Calculated properties

With SevenNet-0 (machine-learned potential), we obtain for MgGeF6 [P-31c] a lowest optical phonon frequency at Γ (imaginary shown as negative) of 99.09 cm^-1.

Calculations on D024 ZrPd3 [P6_3/mmc] with DFT (PBEsol) yield a lowest optical phonon frequency at Γ (imaginary shown as negative) of 76.71 cm^-1.

Calculations on Ta2Ru2Al [P4/mbm] with DFT (PBEsol) yield a volume of 16.2 Å³/atom.

With rVV10, we obtain for ZrICl [P-1] an electron effective mass m* of 0.60 m_e.

Calculations on V2NbSe4Te2 [P-6m2] with rev-vdW-DF2 yield a D(E) averaged from about 0.2 eV below to about 0.2 eV above EF of 0.803 states/eV per atom, a spin polarisation of the electronic states near the Fermi level of -22.75 % and a largest on-site spin moment of 0.849 μB.

Calculations on Sn2TeO6 [P-31m] with r2SCAN+D3(BJ) yield a reciprocal of the direction-averaged inverse hole effective mass of 3.114 m_e, a Hill shear modulus of 35.71 GPa, a Hill Young's modulus EH of 90.40 GPa, an elastic modulus C11 of 288.9 GPa and an elastic modulus C12 of 87.35 GPa.

Calculations on PdCu2Al3 [P4/mmm] with MACE-MPA-0 (machine-learned potential) yield an elastic modulus C44 of 74.82 GPa and a polycrystalline Poisson's ratio ν (Hill average) of 0.385.

With DFT (PBEsol), we obtain for SrSnS2 [R-3m] a ΔHf of -1.30 eV per atom.

Calculations on Pb2Sn2Se3Te [Amm2] with r2SCAN+rVV10 yield a ΔHf of -0.51 eV per atom.

Calculations on C4H9NO2Se [P-1] with GW (G0W0@PBEsol) yield a calculated smallest valence-to-conduction band gap at the same k-point of 6.754 eV.

Calculations on Ta6C3N [R3] with r2SCAN meta-GGA yield a lattice parameter along the a axis of 5.407 angstrom, a length of lattice vector c of 15.05 angstrom, a D_calc of 14.85 g/cm^3 and an average nearest-neighbor distance of 2.150 angstrom.

With HSE06 hybrid DFT, we obtain for ordered Mg0.4Hg0.6Te [I-4m2] (+1.6% biaxial strain in the (001) plane) a calculated smallest valence-to-conduction band gap at the same k-point of 0.989 eV, a strain energy per atom of 2.234 meV/atom and a half-trace of the in-plane stress tensor (compression negative) of 0.638 GPa.

Calculations on Pb2CdSnS4 [R-3m] with HSE06 hybrid DFT yield a lattice parameter along the a axis of 4.103 angstrom, a length of lattice vector c of 40.19 angstrom, a D_calc of 6.579 g/cm^3 and an average nearest-neighbor distance of 2.871 angstrom.

With PBEsol+DMFT, we obtain for Fe4Co2PdNi [Amm2] a largest long-lived d-shell local moment in the paramagnetic state of 2.283 μB and a largest unscreened (instantaneous) d-shell local moment of 2.615 μB.

Calculations on SnPt3Se8 [C2/m] (+1.12% shear strain between [010] and [100]) with r2SCAN+D3(BJ) yield a strain energy per atom of 0.115 meV/atom and a tangential stress of 0.142 GPa.

With Stillinger-Weber (force field), we obtain for CdHgSeTe [Pmm2] (+2% biaxial strain in the (010) plane) a volume of 31.4 Å³/atom.